Crystal; System; Functional; Minimum non-bonding separation of adsorbate H from surface S [Å]; Largest Si-N bond length change, adsorbed minus free molecule [Å]
SiMe3(NMe2) adsorbed on a free monolayer of MoS2, with one top S in 16 missing; molecular adsorbate, areal density 0.72 nm⁻²; r2SCAN+rVV10; 2.85; 0.015